We ran PBE on HfSnO4 (space group P-4m2) and found that its computed bandgap energy is 1.8 eV.
We ran PBEsol on the (1 1 0) surface plane of CsCl-type nickel monoaluminide (8.1 Å film) and found that its mean distance to the closest neighbouring atom is 2.430 Å, its film thickness t from the outermost nuclear positions is 6.225 Å and its minimum nearest-neighbour distance is 2.386 Å.
When the (1 0 0) surface plane of MgZnO2 (space group Cmmm) (15.5 Å film) is calculated with rigid-ion Morse (force field), the surface energy per unit area is 2.9 J m⁻².
When a sheet of AlGaCl6 (space group C2) (1 layer) is calculated with PBE0@PBE, the computed direct gap E_g,dir is 6.149 eV.
When the (10-10) surface of AuCu3Sn4 (space group P-3m1) (11.0 Å film) is calculated with PBEsol, the vacuum work function is 4.3 eV.
We ran PBEsol on a neutral silicon vacancy defect in MoCoSi (space group F-43m) (24-atom cell, from the pure elements) (remark: doubtful: it includes the strain energy of another functional's geometry) and found that its energy of formation is 2.5 eV.
We ran PBEsol on neutral antisite aluminum on the arsenic sublattice (next to 1 Al and 3 Ga) in Ga2AlAs3 (space group P21) (24-atom cell) (remark: doubtful: the moment doesn't fit the electron count, so bands are partly filled on this k-mesh) and found that its total spin moment per cell is 0.767 μ_B and its max. atomic spin moment m_s is 0.071 μ_B.
When a neutral Al-on-C antisite in antiperovskite Sc3AlC (space group Pm-3m) (40-atom cell) is calculated with PBE, the average outward breathing displacement of the defect's nearest neighbours is 0.178 Å and the largest displacement magnitude among host-lattice atoms is 0.178 Å.
When the (0 1 0) surface plane of Pb3Sn2S5 (space group C2/m) (4.2 Å film) is calculated with PBEsol (remark: doubtful: it includes the strain energy of another functional's geometry), the surface energy per unit area is 0.2 J m⁻².
When the (11-20) surface of MoP (space group P-6m2) (11.4 Å film) is calculated with PBE, the vacuum work function is 4.6 eV.
We ran PBE on a (111) film of MnPt3 (about 9 Å thick, with Mo for the outermost Mn) and found that its magnetic moment is 0.6 μB per atom.
We ran PBEsol+D3(BJ) on Ga4TeSeS2 (space group P3m1) and found that its computed bandgap energy is 0.2 eV.